Simulation summary

Task: estimate the HSE12 result for LaNi₂Ge₂ (I4/mmm).
Answer: near-Fermi-level density of states (DOS, window half-width ≈ 0.2 eV) 0.446 states/eV per atom

Task: estimate the optB88-vdW result for Pt₄S₃Se₂Te₃ (P3m1).
Answer: formation energy 0.04 eV per atom